Calculated properties

formula & case & theory & distance from Pd to O (the 4 nearest O) [Å] & stretching force constant between Pd and O (the 4 nearest O) [eV/Å²] \\
\hline
B4 ZnO & Pd on the Zn site (PdZn), q = +1, spin state 2S = 3 & PBEsol & 2.06 & 6.8 \\